Computed values

We ran HSE06-D3(BJ)//r2SCAN+rVV10 on the reaction La* + 3 F* + 2 CH3OH(g) → La vacancy + LaF(OCH3)2(g) + 2 HF(g) at a top La atom (originally bonded to 9 F) on LaF3(0001) (1.33 nm² cell) (remark: r2SCAN+rVV10 missed its lab check on which materials etch) and found that its overall reaction energy per removed atom is 7.09 eV. We ran optB88-vdW//r2SCAN+rVV10 on the reaction [C4H9S]* + Ru(tmm)(CO)3 → [C4H9S]Ru(tmm)(CO)2* + CO (Ru(tmm)(CO)3 = tricarbonyl(trimethylenemethane)ruthenium) at a full inhibitor layer of butanethiol (bound by BuSH + OH* → C4H9S* + H2O; 3.8 per nm²) on non-crystalline RuO$_2$ skin on Ru(0001) carrying 3.8 OH groups per nm² (native oxide of ruthenium, modelled) (1.57 nm² cell) (remark: not checked against measurements; its electronic state is in doubt; one patch of a glass that a learned potential made) and found that its transition-state energy relative to the separated reactants is 1.05 eV, its E$_a$ from the adsorbed state is 1.84 eV, its reaction energy before product desorption, relative to the separated reactants is 0.96 eV and its ΔE$_r$ for non-interacting reactants going to non-interacting products is 1.10 eV. We ran RPBE on r2SCAN+rVV10 geometries on isolated In atom on substrate-free 1H-WSe$_2$ single layer with a same-side Se vacancy pair on nearest-neighbour sites of the upper face (remark: not checked against measurements) and found that its activation energy for passing through the sheet from above, starting from the landing site is 4.71 eV and its energy barrier for penetration through the sheet from below, measured from the landing site is 4.10 eV. We ran scalar-relativistic r2SCAN on the Ca + Tc system (two neutral atoms in free space) (lowest electronic state found, spin-unrestricted) and found that its difference between the numbers of majority- and minority-spin electrons at 0.25 Å is 3, its difference between the numbers of majority- and minority-spin electrons at 0.3 Å is 3, its difference between the numbers of majority- and minority-spin electrons at 0.35 Å is 5, its difference between the numbers of majority- and minority-spin electrons at 0.4 Å is 1, its difference between the numbers of majority- and minority-spin electrons at 0.45 Å is 1 and its difference between the numbers of majority- and minority-spin electrons at 0.5 Å is 1. When an In atom (bonded to 6 O at 2.10 to 2.31 Å) in amorphous InGaZnO_x (In/Ga/Zn molar ratio 2/1/1) (defect-free, quenched sample 6) is calculated with HSE06 on r2SCAN geometries (remark: such values missed their lab check, which had only other elements; a learned potential made the glass), the ¹¹⁵In C_Q is 143 MHz. When the reaction CHCHCC* → CHCC* + CH* on Ru(10-15) is calculated with r2SCAN+rVV10//rev-vdW-DF2 (remark: not checked against measurements), the reaction energy for separately adsorbed reactants and products is -0.30 eV. We ran r2SCAN+rVV10//rev-vdW-DF2 on CH$_3$CH$_2$CH$_2$C on Rh(211) (remark: the same calculation in rev-vdW-DF2 missed its lab check; the slab's lower magnetic state isn't used) and found that its formation energy referenced to gas-phase CH$_4$ and H$_2$ is 2.10 eV. When the aqueous cleavage of the Si-O bond of Si(CH3)3-OSi(OH)3 (a cluster model of a silylated oxide or low-k film) by water (helped by HF) (3 further explicit waters, etchant at 1 mol/L, direct path with no adduct) is calculated with r2SCAN-D4/SMD//B3LYP-D4 (remark: this method missed its lab check; the change with temperature is unreliable), the log10 of the pseudo-first-order Eyring rate constant per bond in s⁻¹ at 80 °C and 1 mol/L etchant is -4.1. We ran one-shot HSE06 on r2SCAN+rVV10 orbitals and geometries on a free-standing (111) film of 4 cation layers cut from polar orthorhombic (Pca21) Hf0.5Zr0.5O2 (polar axis c, Hf and Zr in alternate planes, bare) (remark: not checked against measurements) and found that its total energy of the corresponding bulk phase relative to the bulk m-phase (P21/c) is 66.1 meV per cation. When a freestanding (100)-oriented cubic fluorite CeO$_2$ (Fm-3m) film 6 cation layers thick (with 1 NH3 taken up on each face per 29 Å² cell) is calculated with PBEsol on r2SCAN+rVV10 geometries (remark: not checked against measurements; sensitive to the arrangement of H), the magnitude of the vacuum potential step across the slab is 0.00 eV. When the P + Hf system (two neutral atoms in free space) (lowest electronic state found, classical scattering by the repulsive part of the potential, by centre-of-mass energy) is calculated with scalar-relativistic Hartree-Fock (remark: not checked against measurements), the transport cross section at 100 eV is 4.06 Å², the transport cross section at 300 eV is 2.47 Å², the transport cross section at 1000 eV is 1.27 Å² and the transport cross section at 3000 eV is 0.651 Å². We ran DD-PBE0 on a single F-for-O substitution in an amorphous oxide with cation composition In:Ga:Zn = 1:3:2 (at an O site originally bonded to Ga at 1.86 Å, Ga at 1.87 Å, Ga at 2.19 Å, In at 2.30 Å, Fermi level at the conduction band minimum, against ½F2 and ½O2) (remark: a learned potential made the glass; not checked against measurements; one site in one model) and found that its formation energy in charge state +1 is 0.23 eV.